Simulation summary

r2SCAN+rVV10 predicts that a surface Y atom (bonded to 5 O, and to O of the adsorbate; 0.8 Å below the adsorbate-free surface's top heavy atom; one of 2 alike) beside reacted EtOH (split into C2H5O (on Y) and H (on O)) on clean Y2O3(111) (bixbyite, space group Ia-3) (surface coverage 0.52 nm⁻²) (remark: other products may be lower) has an Y-O bond length (min) of 2.17 Å, a length of the longest yttrium–oxygen bond of 2.45 Å and an Y–O bond length to the adsorbate of 2.40 Å.